{"compound": "rhombohedral NiCo3Ta2Si6", "space_group": "R3m, no. 160", "system": "12 GPa", "method": "DFT (PBEsol)", "electronic density of states near the Fermi level (within about 0.4 eV) [states/eV per atom]": 0.351}
{"compound": "tetragonal Ga2Ni2Sr", "space_group": "I4/mmm, no. 139", "method": "SevenNet-0 (machine-learned potential)", "remark": "without LO-TO splitting", "highest-frequency Γ mode without LO–TO splitting [cm-1]": 235}
{"compound": "tetragonal MgSrPF", "space_group": "P4/nmm, no. 129", "method": "SCAN+rVV10", "V/N [Å3/atom]": 19}
{"compound": "monoclinic C32H16O6", "space_group": "P21/c, no. 14", "system": "1 GPa", "method": "r²SCAN+D3(BJ)", "remark": "doubtful: two programs disagree under rVV10", "dilatation ΔV/V [%]": -6.045}
{"compound": "C6H12Te2", "space_group": "P-1", "method": "r2SCAN meta-GGA", "conduction-band effective mass [m_0]": 1.92}
{"compound": "Ba4SnGeBi4", "space_group": "Cm", "system": "+2.4% biaxial strain in the (010) plane", "method": "DFT (PBEsol)", "V/N [Å3/atom]": 38}
{"compound": "trigonal PtSnVS6", "space_group": "P3m1, no. 156", "method": "HSE12s", "net magnetic moment μ [Bohr magnetons per atom]": 0.1}
{"compound": "hexagonal Sn3CuCo", "space_group": "P63mc, no. 186", "method": "DFT (PBEsol)", "electronic density of states near the Fermi level (within about 0.2 eV) [states/eV per atom]": 0.403}